Within r²SCAN+rVV10, P-3m1 BaMg2As2(0001) on P63mc ZnO(11-20) is found to have a work per unit area to separate the interface into two free surfaces of 1.70 J/m^2, a minimum interfacial distance of 1.94 Å and an interface dipole potential of -1.13 eV.
Within r²SCAN+rVV10, rutile RuO2(110) on top of hexagonal NbB2(10-11) is found to have a work per unit area to separate the interface into two free surfaces of 2.41 J/m^2, a minimum interfacial distance of 1.45 Å and a Φ(RuO2) − Φ(NbB2) of 1.07 eV.
Within r²SCAN+rVV10, cubic KZnF3(100) on top of orthorhombic PbZrO3(001) is found to have a work per unit area to separate the interface into two free surfaces of 1.72 J/m^2, a minimum interfacial distance of 1.96 Å and an interface dipole potential of 0.868 eV.
Within r²SCAN+rVV10, hexagonal Hf(10-10) on top of scheelite-type HfGeO4(001) (remark: this method failed a lab check: work of separation) is found to have a work per unit area to separate the interface into two free surfaces of 3.57 J/m^2.
Within r²SCAN+rVV10, hexagonal ZnO(11-20) on top of hexagonal K3P(10-10) is found to have a work per unit area to separate the interface into two free surfaces of 0.894 J/m^2, a minimum interfacial distance of 2.24 Å and an interface dipole potential of 2.35 eV.
hexagonal BN(0001) on top of zinc-blende BeTe(110) was studied in r²SCAN+rVV10, where its work per unit area to separate the interface into two free surfaces equals 0.235 J/m^2, its minimum interfacial distance equals 3.56 Å and its interface dipole potential equals -0.125 eV.
Fm-3m NaCl(100) on F-43m GaAs(110), fit 2 was studied in r²SCAN+rVV10, where its work per unit area to separate the interface into two free surfaces equals 0.278 J/m^2, its minimum interfacial distance equals 2.67 Å and its interface dipole potential equals -1.26 eV.
rock-salt LiI(111) on top of hexagonal CaAgAs(10-10) was studied in r²SCAN+rVV10, where its work per unit area to separate the interface into two free surfaces equals 1.03 J/m^2, its minimum interfacial distance equals 2.71 Å and its interface dipole potential equals -0.379 eV.
Within r²SCAN+rVV10, the Cu(111)/Ta2C(01−12) interface is found to have a reversible work per unit area to separate the interface into two free surfaces of 3.44 J/m^2, an effective work of adhesion min(W_sep, 2γ_metal) of 3.44 J/m^2, a contact angle (CA) of 31.3 deg and an interface distance d_int of 1.80 Å.
Within r²SCAN+rVV10, cubic ZnSe(110) on top of orthorhombic LaGaO3(100) is found to have a work per unit area to separate the interface into two free surfaces of 1.26 J/m^2, a minimum interfacial distance of 1.99 Å and an interface dipole potential of 1.33 eV.
P63mc GaN(11-20) on Pca21 HfO2(210) was studied in r²SCAN+rVV10, where its work per unit area to separate the interface into two free surfaces equals 1.67 J/m^2, its minimum interfacial distance equals 1.90 Å and its interface dipole potential equals 0.593 eV.
Within r²SCAN+rVV10, Fm-3m MgO(100) on F-43m ZnTe(110) is found to have a work per unit area to separate the interface into two free surfaces of 0.250 J/m^2, a minimum interfacial distance of 3.23 Å and an interface dipole potential of -0.214 eV.
Within r²SCAN+rVV10, η′-Cu6Sn5(001) on top of hcp Er(10-10) is found to have a work per unit area to separate the interface into two free surfaces of 2.82 J/m^2, a minimum interfacial distance of 2.61 Å and a Φ(Cu6Sn5) − Φ(Er) of 0.863 eV.
Within r²SCAN+rVV10, cubic GaP(100) on top of tetragonal HfO2(001) is found to have a work per unit area to separate the interface into two free surfaces of 0.545 J/m^2, a minimum interfacial distance of 1.95 Å and an interface dipole potential of 0.483 eV.
Within r²SCAN+rVV10, C15 NdPt2(100) on top of orthorhombic SrSnO3(010) (remark: this method failed a lab check: work of separation) is found to have a work per unit area to separate the interface into two free surfaces of 3.63 J/m^2.
A15 Nb3Te(100) on top of tetragonal WO3(001) was studied in r²SCAN+rVV10 (remark: this method failed a lab check: work of separation), where its work per unit area to separate the interface into two free surfaces equals 2.54 J/m^2.